First-principles data

Within PBEsol, Sr<sub>2</sub>TiMnO<sub>6</sub> (P4/mmm) is found to have a maximum site-projected spin moment of 2.577 μB.
A neutral native oxygen interstitial in tungstia (WO<sub>3</sub>) (P-42<sub>1</sub>m) (32-atom cell) was studied in LDA (remark: doubtful), where its maximum site-projected spin moment equals 1.422 μB.
Within PBE, LiNiVO4 (Cmcm) is found to have a maximum site-projected spin moment of 1.545 μB.
Within LDA+U, a (001) slab of wolframite-type manganese(II) molybdate (9.9 Å film) (remark: not the ground state) is found to have a maximum site-projected spin moment of 4.536 μB.